Within PET-OMAD-S (machine-learned potential), trigonal Al3PAsSb (space group P3m1) is found to have an enthalpy of formation of -0.32 eV/atom.
RuNiSi4 (space group R-3m) was studied in WC, where its enthalpy of formation equals -0.36 eV/atom.
tetragonal SrPbHf2O6 (space group P4/mmm) was studied in WC (remark: doubtful: it includes the strain energy of another functional's geometry), where its enthalpy of formation equals -3.01 eV/atom.
Within LDA, monoclinic PdNi5Al6 (space group C2/m) (remark: doubtful: it includes the strain energy of another functional's geometry) is found to have an enthalpy of formation of -0.71 eV/atom.
Within PBE, tetragonal RuCo2PtSi8 (space group P4/mmm) is found to have an enthalpy of formation of -0.41 eV/atom.
Within PET-MAD-S 1.6 (machine-learned potential), orthorhombic Mo3SnS8 (space group Pmm2) (remark: doubtful: it includes the strain energy of another functional's geometry) is found to have an enthalpy of formation of -0.66 eV/atom.
monoclinic HfGeSi2O8 (space group C2/m) was studied in PBE, where its enthalpy of formation equals -2.43 eV/atom.
Within vdW-DF-cx, KPbCl3 (space group Pm-3m) is found to have an enthalpy of formation of -1.74 eV/atom.
rhombohedral CSi7 (space group R3) was studied in MACE-MPA-0 (machine-learned potential), where its enthalpy of formation equals 0.27 eV/atom.
monoclinic Sr3Nb2S7 (space group C2/m) was studied in r2SCAN (remark: doubtful: it includes the strain energy of another functional's geometry), where its enthalpy of formation equals -1.73 eV/atom.
Within PET-OMAD-S (machine-learned potential), rhombohedral GaAl3N2As2 (space group R3m) is found to have an enthalpy of formation of -0.45 eV/atom.
Within PET-MAD-S 1.6 (machine-learned potential), trigonal PbZnS2 (space group P3m1) is found to have an enthalpy of formation of -0.69 eV/atom.
Within PET-OMAD-S (machine-learned potential), monoclinic Pd3Cd3P2 (space group Pm) is found to have an enthalpy of formation of -0.28 eV/atom.
Within PET-MAD-S 1.6 (machine-learned potential), monoclinic ZrPtSe4 (space group P2/m) (remark: doubtful: it includes the strain energy of another functional's geometry) is found to have an enthalpy of formation of -0.91 eV/atom.
Within PBE+U, orthorhombic K3YNi2O6 (space group Pnnm) is found to have an enthalpy of formation of -1.79 eV/atom.
hexagonal TaRuC2 (space group P-6) was studied in rSCAN (remark: doubtful: it includes the strain energy of another functional's geometry), where its enthalpy of formation equals 0.35 eV/atom.
Within MACE-MPA-0 (machine-learned potential), rock salt tin monosulfide (space group Fm-3m) is found to have an enthalpy of formation of -0.40 eV/atom. In the lab, SnS (Pnma) shows a formation enthalpy of -100 kJ/mol (298 K).
Within r2SCAN, cubic antimony trifluoride (SbF3) (space group Fm-3m) is found to have an enthalpy of formation of -2.08 eV/atom. In the lab, SbF3 (orthorhombic, Ama2) shows a formation enthalpy of -915.5 kJ/mol (298 K).
Within SevenNet-0 (machine-learned potential), monoclinic GeSi2O6 (space group C2) is found to have an enthalpy of formation of -2.43 eV/atom.
Within LDA, monoclinic La3YO6 (space group Pm) (remark: doubtful: it includes the strain energy of another functional's geometry) is found to have an enthalpy of formation of -3.77 eV/atom.
orthorhombic Al4AsSb3 (space group Cmmm) was studied in r2SCAN, where its enthalpy of formation equals 0.27 eV/atom.
Within SevenNet-l3i5 (machine-learned potential), tetragonal barium aluminum tantalate (Ba2AlTaO6) (space group P4/mmm) is found to have an enthalpy of formation of -2.94 eV/atom.
InGaSeTe (space group P3m1) was studied in rev-vdW-DF2, where its enthalpy of formation equals -0.37 eV/atom.
Within RPBE, trigonal MnSnNBi (space group P3m1) (remark: not the ground state; doubtful: it includes the strain energy of another functional's geometry) is found to have an enthalpy of formation of 0.35 eV/atom.